First-principles data

At the r2SCAN level, ZnHgBeS₃ (100) in Imm2, orthorhombic (film thickness 3.7 Å) shows an electron affinity χ of 3.41 eV.
According to SOGGA, SnMgK₂Te₄ (100) in I4̄2m, tetragonal (film thickness 12.8 Å) has an electron affinity χ of 4.15 eV.